Simulation summary

optB88-vdW//rev-vdW-DF2 predicts that CO-precovered Mo(110) (10.7 CO per nm²) with adsorbed CH3CH(CH3)OH (slab cell with a surface area of 1.12 nm²) (remark: the same calculation in rev-vdW-DF2 missed its lab check on clean surfaces) has a binding energy to the surface (negative if bound) of -0.36 eV.
RPBE-D3//r²SCAN+rVV10 predicts that acetylacetone (enol) adsorbed on Si(111), with one F on each top Si atom (coverage 0.87 per nm², intact) (remark: not checked against measurements; an idealized termination) has a ΔE_ads (negative means binding) of -0.21 eV.
rev-vdW-DF2 gives SiH(CH3)3(ads) on Si-precovered Ir(111) with an Si areal density of 7.8 × 10^14 cm⁻² (slab cell with a surface area of 1.03 nm²) (remark: this method missed its lab check on clean surfaces) a binding energy to the surface (negative if bound) of -0.40 eV.
rev-vdW-DF2 gives SiH3Cl adsorbed on Si-terminated NbSi2(10-12) precovered with 13.7 Si per nm² (1.53 nm² cell) (remark: this method missed its lab check on clean surfaces; the layer has a lower arrangement that the search missed) a binding energy to the surface (negative if bound) of -0.39 eV.
RPBE//rev-vdW-DF2 gives RhCl(CO)2 adsorbed on silicon-terminated RhSi(011) with the MnP structure (lattice axes b < a < c) and a precoverage of 20.2 Rh per nm² (slab cell with a surface area of 1.58 nm²) (remark: the same calculation in rev-vdW-DF2 missed its lab check on clean surfaces; the surface itself rearranges; an adsorbed state may be short-lived; it may split as it lands) a binding energy to the surface (negative if bound) of -3.17 eV.
RPBE-D3//r²SCAN+rVV10 gives MeOH adsorbed on GaAs(100)-(2×2), ending in As dimers with one H each (coverage 0.78 per nm², intact) (remark: not checked against measurements) a ΔE_ads (negative means binding) of -0.34 eV.
RPBE//rev-vdW-DF2 gives Ni(dmap)2 adsorbed on Ni/Si-terminated NiSi(111) precovered with 13.0 Si per nm² (1.54 nm² cell, dmap: 1-dimethylamino-2-propoxide) (remark: the same calculation in rev-vdW-DF2 missed its lab check on clean surfaces; the search may have missed a lower arrangement of the layer) a binding energy to the surface (negative if bound) of -0.25 eV.
optB88-vdW//rev-vdW-DF2 predicts that Rh(EtCp)(cod) adsorbed on Rh(111) precovered with 10.2 H per nm² (1.57 nm² cell, cod: 1,5-cyclooctadiene) (remark: the same calculation in rev-vdW-DF2 missed its lab check on clean surfaces) has a binding energy to the surface (negative if bound) of -1.50 eV and a change in E_ads with respect to the pristine surface (positive = less strongly bound) of 0.13 eV.